With MS-PBEl, we obtain for CsTaH6 [No. 148] a theoretical band gap of 1.86 eV. Calculations on LaPt4In [No. 65] with DFT (LDA) (remark: doubtful: it includes the strain energy of another functional's geometry) yield a formation energy of -0.76 eV per atom. Calculations on GeSiO4 [No. 65] with DFT-PBEsol yield a bulk modulus of 262 GPa. Calculations on PbSrTi2O6 [No. 123] with optB88-vdW (remark: doubtful) yield a hole mass (harmonic mean over directions) of 1.491 m_e. With DFT-PBEsol, we obtain for Sn5Si4C [No. 44] a density of states within about 0.2 eV of the Fermi level of 0.303 states/eV per atom. With hybrid DFT (HSE06), we obtain for GaAlSb2 [No. 115] (P-4m2 order with 67% unlike pairs) a theoretical band gap of 1.07 eV. With DFT (r2SCAN), we obtain for Zr3Co3Zn2Hg [No. 38] (-3% biaxial strain in the (001) plane) (remark: doubtful) an energy relative to the unstrained cell of 17.46 meV/atom and a mean in-plane stress, positive in tension of -5.768 GPa. Calculations on Sn4PbSiN2 [P2/m] with rev-vdW-DF2 yield a density of states within about 0.2 eV of the Fermi level of 0.401 states/eV per atom. With DFT-PBEsol, we obtain for KTlCdSnTe4 [I222] a hole mass (harmonic mean over directions) of 0.594 m_e, a shear modulus (Hill average) of 13.56 GPa, a Young's modulus (Hill average) of 33.97 GPa, a Poisson's ratio (Hill average) of 0.252 and a longitudinal speed of sound in a polycrystal of 2.529 km/s. Calculations on Rb2NaCoH6 [P-3m1] (+3.6% shear strain between [0001] and [1-100]) with DFT (r2SCAN) yield a median energy of the optical transitions of 6.837 eV, an energy relative to the unstrained cell of 0.320 meV/atom and a shear stress of 0.159 GPa. With SevenNet-l3i5 (machine-learned potential), we obtain for InGa3N3Sb [No. 8] (+2.4% biaxial strain in the (001) plane) an energy relative to the unstrained cell of 3.168 meV/atom and a mean in-plane stress, positive in tension of 1.055 GPa. Calculations on TiV4Mo [No. 216] with DFT (r2SCAN) yield a lattice constant a of 7.009 Å, a density of 6.704 g/cm³ and a mean distance to the nearest neighbour of 2.617 Å. Calculations on VMo3Se7Te [No. 156] with r²SCAN+D3(BJ) yield a formation energy of -0.71 eV per atom. Calculations on Mg5Pd4Co [No. 123] with DFT (LDA) yield a density of states within about 0.2 eV of the Fermi level of 0.451 states/eV per atom. With PET-OMAD-S (machine-learned potential), we obtain for NbMoMgC [P-3m1] a formation energy of -0.18 eV per atom. Calculations on WTi [No. 35] with WC yield a theoretical band gap of 0.00 eV.